Simulation summary

CdGeK2Te4 in I-4, No. 82 | SevenNet-0+D3(BJ) (machine-learned potential) (remark: doubtful: it relaxed to a cell whose proportions differ from the given one's by over 8%) | cell volume per atom 34.2 Å³/atom